crystal & space group & case & theory & remark & result \\
\hline
bare Ru(0001) & - & reaction HfCp2Me2 → C12H15Hf* + H* (by C-H scission; HfCp2Me2 = bis(cyclopentadienyl)dimethylhafnium), 1.01 nm² cell & rev-vdW-DF2//r²SCAN+rVV10 & r2SCAN+rVV10 missed its lab check on barriers; a lower path may exist & E_TS − E_IS, with the adsorbed state as initial state (IS) 0.58 eV; transition-state energy relative to the separated reactants -1.03 eV \\
one Bi atom on free-standing pristine monolayer 1H-NbS2 & - & where it lands & rev-vdW-DF2 & the same calculation in r2SCAN+rVV10 missed its lab check & atom-to-midplane distance of the sheet 3.11 Å \\
Pca2₁ HfO₂ with Ba on 6.25% and Mo on 6.25% of the cation sites & - & mechanically free, single Hf₂₈Ba₂Mo₂O₆₄ SQS, monodomain, long axis as 1, polarization as 3, sign of P taken from the fluorite reference & PBEsol & not checked against measurements; uncertain, as one strain is very soft & piezoelectric strain constant d33 -3.4 pm/V; piezoelectric strain constant d31 -10.9 pm/V; piezoelectric strain constant d32 -0.4 pm/V; piezoelectric strain constant d15 -4.0 pm/V; piezoelectric strain constant d24 9.6 pm/V \\
amorphous mixed oxide of indium, gallium and zinc in the atomic proportions 4:1:1 & - & Zn atom (bonded to 4 O; 3.24 Å from the defect) at an O vacancy holding two H (charge +2; as one H on metal and a hydroxyl; the missing O was bonded to 2 In, 1 Ga and 1 Zn; nearest metals In at 1.6 Å, Ga at 2.4 Å, In at 2.5 Å, Zn at 2.8 Å and In at 3.7 Å) & LAK on r²SCAN geometries & such values missed their lab check; a learned potential made the glass & C_Q(⁶⁷Zn) 34.2 MHz \\
InGaZnO4 (R3m) with Tl on 11.1% of the Ga sites (1.4×10²¹ cm⁻³) & - & crystal with Ga and Zn in separate layers, periodic array of neutral dopants, at the undoped r2SCAN lattice, no spin-orbit coupling & TASK on r²SCAN geometries & not checked against measurements & ΔE of the lowest split CBM level (doped minus undoped) -0.289 eV; spectral weight (split conduction band edge, lowest level) 91 %; energy of the second-lowest split conduction-band-edge level in the doped crystal relative to the undoped edge 1.687 eV; spectral weight of the second-lowest CBM-derived level 7 % \\
amorphous In-Ga-Zn oxide (In:Ga:Zn = 1:1:2) & - & O atom (of a hydroxyl; neighbours In at 2.17 Å (which has 5 O), Zn at 2.26 Å (6 O), In at 2.27 Å (5 O); H at 0.971 Å; 0.97 Å from the defect) at interstitial H (charge +1; as a hydroxyl; nearest metals In at 2.5 Å, In at 2.6 Å, Zn at 2.7 Å, In at 2.8 Å and Zn at 2.8 Å) & HSE06 on r²SCAN geometries & such values missed their lab check; a learned potential made the glass & ¹⁷O quadrupole coupling C_Q (eQV_zz/h) -6.41 MHz; asymmetry parameter η of the electric field gradient tensor 0.27 \\
silicon substituted for hafnium at the head-to-tail 90° domain wall on the (011) plane of Hf₀.₅Zr₀.₅O₂ (space group Pca2_1) & - & a twin that exchanges b and c, by the operation (a,c,b), cations ordered in planes that alternate along a, charge 0, defect at (0, 0, 0) of the non-polar parent's cell, one defect per 75 Å² of wall, wall moving with oxygen staying in its cation tetrahedron & HSE06 on r²SCAN+rVV10 geometries & not checked against measurements & ΔE‡ for motion of the undefected domain wall, same area of wall 0.041 eV \\
Al(CH3)I2 adsorbed on Al-terminated γ-TiAl(110) & - & - & RPBE//rev-vdW-DF2 & the same calculation in rev-vdW-DF2 missed its lab check on binding energies; some starts fell apart, so it may be short-lived & G_ads (harmonic), 10 Pa, 200 °C 0.36 eV; G_ads (harmonic), 10 Pa, 300 °C 0.64 eV; G_ads (harmonic), 10 Pa, 400 °C 0.91 eV \\
wet chemical oxidation of the Si-Sn bond in SiGeSn (cluster model SiF₃-SnH₃) by HO₂⁻ in water & - & with 3 extra water molecules treated explicitly, 1 mol L⁻¹ etchant, oxidation via a multistep mechanism & PBE0-D3(BJ)/SMD//B3LYP-D4 & this method missed its lab check; in ωB97M-V/SMD it lies below a neighboring minimum, so is no barrier from that side & ΔG(TS4) vs. separated reactants (H transfer, 25 °C) -49.1 kJ mol⁻¹ \\
C2H6 adsorbed on Si(100)-(2×1), with one Cl on each dimer atom & - & coverage 0.85 per nm², intact & r²SCAN+rVV10 & not checked against measurements & electronic adsorption energy ΔE_ads, exothermic negative -0.17 eV \\
clean copper (100) surface & - & ordered monolayer of the carboxylic acid C13H26O2 (R-COOH → RCOO* + ½ H2, R = dodecyl), 4.51 × 10¹⁴ molecules/cm², 2 per cell & r²SCAN+rVV10 on rev-vdW-DF2 geometries & not checked against measurements & energy change per molecule on reaction of the gas with the uncoated surface (negative if energy is released) -2.13 eV; substrate work function before coating 4.65 eV \\
pristine W(110) & - & reaction Hf(NMe2)4 → C8H23HfN4* + H* (by C-H scission; Hf(NMe2)4 = tetrakis(dimethylamido)hafnium) at a full inhibitor layer of 2,2,6,6-tetramethyl-3,5-heptanedione (enol) (bound by Hthd → C11H19O2* + ½ H2; 1.3 per nm²), less one molecule per cell,, 1.48 nm² periodic slab, gas held at 10 Pa & transition-state theory on optB88-vdW//r²SCAN+rVV10 & not checked against measurements; with estimated vibrations & base-10 logarithm of the per-site net rate in s⁻¹ at 150 °C, assuming no competing reactions 4.1; base-10 logarithm of the per-site net rate in s⁻¹ at 250 °C, assuming no competing reactions 4.1; base-10 logarithm of the per-site net rate in s⁻¹ at 350 °C, assuming no competing reactions 4.0 \\
amorphous mixed oxide of indium, gallium and zinc in the atomic proportions 1:1:4 & - & O atom (bonded to 1 Ga and 3 Zn; 2.74 Å from the defect) at an O vacancy holding one H (charge +1; as H on metal; the missing O was bonded to 1 In and 3 Zn; nearest metals Zn at 1.7 Å, Zn at 1.9 Å, In at 2.2 Å, Zn at 2.5 Å and Ga at 3.6 Å) & r2SCAN & not checked against measurements; a learned potential made the glass; without the cell's charged background, about 0.2 eV higher per unit of positive charge; with the core hole its sign may differ & O 1s binding energy shift without final-state effects, relative to the O average in the defect-free film 0.38 eV; ΔE_B(O 1s, initial state) with respect to the same site in the defect-free cell 0.09 eV \\
an In dangling bond (backed by two As and one O) near the interface of HfO2 on In-terminated InAs(001) & - & 0.2 Å into the InAs from interface 1, the upper cation-terminated (001) face of InAs against HfO2 & HISS & one site in one model; one charge is only metastable; the same calculation in HSE06 failed its lab check on Si and SiC & E_t − E_v (+1/0), InAs 1.19 eV; E_t − E_v (+1/-1), InAs 1.21 eV; E_t − E_v (0/-1), InAs 1.23 eV \\
Sn at the coincidence interface of Cu(111) with β-Si3N4(0001) & - & one solute atom per 0.50 nm², matched at 9:1 surface cells, rotated by 0°, Si3N4 strained by -0.3% and -0.3% & RPBE & not checked against measurements; an idealized interface, with no sites tried inside the Si3N4 & solute binding energy at the most stable site relative to a substitutional site in bulk Cu, negative if bound -0.45 eV \\
the gas-phase protolysis CuI + CH3OH → Cu(CH3O) + HI & - & - & collision-limit rate theory on ωB97M-V//ωB97X-D3(BJ) & this method missed its lab check on rates; no saddle was found, and the real rate may be far lower & upper limit to log₁₀ k at 100 °C (high-pressure limit, k in cm³ molecule⁻¹ s⁻¹) -33.6; upper limit to log₁₀ k at 200 °C (high-pressure limit, k in cm³ molecule⁻¹ s⁻¹) -28.5; upper limit to log₁₀ k at 300 °C (high-pressure limit, k in cm³ molecule⁻¹ s⁻¹) -25.1; upper limit to log₁₀ k at 400 °C (high-pressure limit, k in cm³ molecule⁻¹ s⁻¹) -22.8 \\
scission of surface-bound CH₂CH(C)O into surface-bound CH₂CHO and a carbon adatom on Mo(321) & - & - & harmonic transition-state theory on rev-vdW-DF2 & this method missed its lab check on barriers & decadic logarithm of the forward rate coefficient in s⁻¹ at 200 °C 7.1; decadic logarithm of the forward rate coefficient in s⁻¹ at 300 °C 8.1; decadic logarithm of the forward rate coefficient in s⁻¹ at 400 °C 8.9; log₁₀(k_−1/s⁻¹), reverse step, per site with θ = 1 for each reacting adsorbate, T = 300 °C 6.5 \\
amorphous InGaZnO4 (cooled at 3 K/ps) & - & O atom (bonded to 2 In and 1 Zn; 2.70 Å from the defect) at an O vacancy holding one H (charge +1; as H on metal; the missing O was bonded to 1 In, 1 Ga and 2 Zn; nearest metals Zn at 1.8 Å, In at 2.2 Å, Zn at 2.3 Å, Zn at 3.0 Å and Ga at 3.1 Å) & HSE06 on r²SCAN geometries & such values missed their lab check; a learned potential made the glass & ¹⁷O quadrupole coupling C_Q (eQV_zz/h) 5.61 MHz \\
the gas-phase reaction GeH3(iBu) → GeH2 + isobutane & - & - & ωB97M-V//PBE0-D3(BJ) & not checked against measurements & reaction enthalpy change, ΔH_rxn (298 K) 124.3 kJ mol⁻¹; ΔG (298 K, 1 bar) 82 kJ mol⁻¹; ΔG (500 K, 1 bar) 52 kJ mol⁻¹; ΔG (700 K, 1 bar) 24 kJ mol⁻¹ \\
organosilicate glass (SiCOH) with CH3/Si = 1 (Si₂₂C₂₂O₃₃H₆₆ model) & - & one He atom & r²SCAN on r²SCAN+rVV10 geometries & not checked against measurements; the glass is a bond-switching model & dissolution energy at the most favourable site (referenced to the free gas, negative for binding, 5-cell median) 0.01 eV \\
formation of the SiHClI⁺/Br⁻ ion pair in electron collisions with free SiHClBrI molecules & - & - & PBE0-D3(BJ)//ωB97X-D3(BJ) & not checked against measurements & reaction threshold energy from thermochemistry at 0 K 8.17 eV \\
clean (101̄0) surface of AlN following HCl adsorption to a coverage of 4.3 molecules/nm² & - & 0.93 nm² slab cell & r²SCAN+rVV10 & - & energy of the highest occupied electronic state in the slab's upper half, with the vacuum level at zero -7.48 eV; conduction band edge of the slab's upper half on the absolute (vacuum) scale -3.20 eV \\
Br-substituted Al₃Ta(110) (Al-terminated, one Al → Br, site depth 4.0 Å) & - & - & rev-vdW-DF2 & this method missed its lab check on pure metals & substitutional formation energy E_f (μ_Br from gaseous HBr minus 1/2 H₂, μ_Al from bulk solid Al) 3.74 eV \\
CCCCC* → CCC* + C2* on Si-terminated tetragonal WSi₂(112) & - & - & rev-vdW-DF2 & - & d(C–C) at the saddle point for the bond being cleaved 2.35 Å; ν_imag of the transition state (magnitude, slab frozen) 271 cm⁻¹; total net Bader charge of the adsorbed species in the TS geometry -5.30 e; ZPE(TS) − ZPE(reactant state) -0.10 eV \\
clean (001) face of TiSi₂ in the C54 structure & - & C atom (bonded to 3 H and Al) of intact adsorbed AlMe2Cl, adsorption density 0.64 nm⁻² & r²SCAN on r²SCAN+rVV10 geometries & the thin slab distorts; the surface is metastable, as it has a lower form; at best metastable, as a reacted form is lower & ground-state Bader charge of C -0.71 e; C Bader charge (core-hole state, incl. hole charge) -1.36 e; adsorbate Bader electron gain in the core-hole state (overstates charge transfer) 0.37 \\
a-HfO₂ (6.7 OH/nm²) & - & B atom (bonded to 3 F, and to O of the surface) of intact adsorbed BF3, adsorption density 0.84 nm⁻² & HSE06 ΔSCF on r²SCAN+rVV10 geometries & not checked against measurements; one small patch, and a learned potential made the glass; a bond of the surface opens & ΔBE(B 1s) vs. gas-phase BF₃ (reference B bonded to 3 F) -4.31 eV \\
the reaction NiCp2* → Ni(cyclo[CCHCHCHCH])(Cp)* + H* on Ni/Si-terminated NiSi(111) precovered with 2.6 H per nm² & - & 1.54 nm² cell & harmonic transition-state theory on r²SCAN+rVV10//rev-vdW-DF2 & the same calculation in rev-vdW-DF2 missed its lab check on clean surfaces' barriers; any barrier to entering the layer is left out; may be too fast, as any rise to the separated fragments isn't counted & log10 of the unblocked reaction probability per gas-surface encounter at 300 °C (no blocking by the layer) -0.2 \\
SiC & P63mc & Sc on Si's site at the double Shockley stacking fault (6,2) on (0001), 4H polytype, Zhdanov numbers counted towards the Si face, charge -1, relative to its cubic site in the bulk on the polar fault's lower-energy side & HSE06 on r²SCAN geometries (VASP) & not checked against measurements; uncertain by about 0.01 eV from the potential step across the fault & site energy at 0.9 Å from the fault center toward the anion face (cubic stacking) 0.423 eV; site energy ΔE in a cubic stacking environment, 1.6 Å from the centre of the planar defect towards the cation-terminated face 0.355 eV; site energy ΔE in a cubic stacking environment, 4.1 Å from the centre of the planar defect towards the cation-terminated face 0.264 eV \\
clean ruthenium (0001) versus OH-terminated amorphous HfO₂ (6.7 OH/nm²) & - & initial uptake of tricarbonyl(1,3-cyclohexadiene)ruthenium with no inhibitor, precursor pressure of 10 Pa & transition-state theory on rev-vdW-DF2//r²SCAN+rVV10 (no better than guessing on published processes) & this method missed its lab check on sticking probabilities; first steps on ideal surfaces, not a film's selectivity; one patch of a glass that a learned potential made; this approach missed its lab check on selectivity; uptake on Ru(0001) may be too high & log10[uptake rate on Ru(0001) / uptake rate on HfO₂] at 150 °C 13.3; log10[uptake rate on Ru(0001) / uptake rate on HfO₂] at 250 °C 11.7; log10[uptake rate on Ru(0001) / uptake rate on HfO₂] at 350 °C 10.6 \\
sinoite (Si₂N₂O) & - & defect pair of a H interstitial and B at the Si position, charge +1, spin 1/2, about C1 symmetry, nucleus: B with 1 O at 1.43 Å and 3 N at 1.52 to 1.70 Å, part of the defect, 1.64 Å from the atom with the most spin & PBEsol on HSE06 geometries & - & isotropic hyperfine parameter a for ¹¹B -10.4 MHz; ¹¹B anisotropic hyperfine constant b (A∥ = a + 2b) 1.07 MHz; C_Q(¹¹B) -0.97 MHz; atomic spin population (Voronoi partitioning) -0.007 electrons \\
surface step Ti(NH₃)(ads) → Ti(ads) + NH₃(ads) on TiN(100) with mixed N/Ti termination & - & - & rev-vdW-DF2 & this method missed its lab check & E_TS − E_IS, with the adsorbed reactant as initial state 0.59 eV \\
the gas-phase ion-pair formation e⁻ + AuCl(CNMe) → Au(CNMe)⁺ + Cl⁻ + e⁻ & - & CNMe: methyl isocyanide & PBE0-D3(BJ)//ωB97X-D3(BJ) & not checked against measurements & reaction threshold energy from thermochemistry at 0 K 7.61 eV \\